{"formula": "MoReS2Se2", "sg": "P3m1", "case": "at 1.5 GPa", "xc": "r2SCAN meta-GGA", "density of states within about 0.2 eV of the Fermi level [states/eV per atom]": 0.446}
{"formula": "TiWN2", "sg": "R-3m", "case": "at 6 GPa", "xc": "DFT (PBE)", "density of states within about 0.2 eV of the Fermi level [states/eV per atom]": 0.518, "mean Fermi velocity [10⁵ m/s]": 6.141}
{"formula": "GeTiCSn", "sg": "Pmm2", "xc": "DFT (PBE)", "density of states within about 0.2 eV of the Fermi level [states/eV per atom]": 0.592, "mean Fermi velocity [10⁵ m/s]": 3.722}
{"formula": "Hg2AsF", "sg": "P-6m2", "case": "-1.5% biaxial strain in the (0001) plane", "xc": "DFT (PBE)", "density of states within about 0.2 eV of the Fermi level [states/eV per atom]": 0.265, "mean Fermi velocity [10⁵ m/s]": 6.129, "mean in-plane stress, positive in tension [GPa]": -1.645}
{"formula": "CoZnTe2", "sg": "P3m1", "case": "+1.5% biaxial strain in the (11-20) plane, other dimensions held", "xc": "DFT (PBE)", "density of states within about 0.2 eV of the Fermi level [states/eV per atom]": 0.591, "mean Fermi velocity [10⁵ m/s]": 2.741, "spin polarisation near the Fermi level [%]": -27.23, "largest spin moment on one atom [μB]": 1.780, "energy relative to the unstrained cell [meV/atom]": 3.663, "mean in-plane stress, positive in tension [GPa]": 1.470}
{"formula": "Ca2TiMnO6", "sg": "P4/mmm", "xc": "DFT-LDA", "remark": "not the ground state; doubtful", "density of states within about 0.2 eV of the Fermi level [states/eV per atom]": 0.099, "spin polarisation near the Fermi level [%]": 80.12}
{"formula": "GaAl2", "sg": "I4/mmm", "xc": "DFT (PBE)", "remark": "doubtful: the k-mesh, or the interpolation on it, may be too coarse", "density of states within about 0.2 eV of the Fermi level [states/eV per atom]": 0.348, "mean Fermi velocity [10⁵ m/s]": 13.27}
{"formula": "HfTiGe2", "sg": "Pmma", "case": "+3% biaxial strain in the (001) plane, other dimensions held", "xc": "DFT (PBE)", "density of states within about 0.2 eV of the Fermi level [states/eV per atom]": 0.518}
{"formula": "Sn3SiGe4", "sg": "P3m1", "case": "+2% uniaxial strain along [0001]", "xc": "DFT (PBE)", "density of states within about 0.2 eV of the Fermi level [states/eV per atom]": 0.197, "energy relative to the unstrained cell [meV/atom]": 2.923, "uniaxial stress, positive in tension [GPa]": 1.829}
{"formula": "PdFe", "sg": "Pm-3m", "xc": "DFT-LDA", "density of states within about 0.2 eV of the Fermi level [states/eV per atom]": 1.505, "mean Fermi velocity [10⁵ m/s]": 2.750, "spin polarisation near the Fermi level [%]": -85.08, "largest spin moment on one atom [μB]": 2.963, "measured": "PdFe (CuAuI type, P4/mmm): ordered moment 2.85 μB (for Fe)"}
{"formula": "CoAgGe2", "sg": "Pmn2_1", "case": "at 3 GPa", "xc": "DFT (PBEsol)", "density of states within about 0.2 eV of the Fermi level [states/eV per atom]": 0.386}
{"formula": "AlB3N3Sb", "sg": "Pmm2", "xc": "r2SCAN+D3(BJ)", "density of states within about 0.2 eV of the Fermi level [states/eV per atom]": 0.107}